We ran NEVPT2 on InAlTeO6 (P312) and found that its E(⁴T_2) of Cr³⁺ is 1.47 eV and its energy of the ⁴T1(F) ligand-field band of trivalent chromium is 2.35 eV.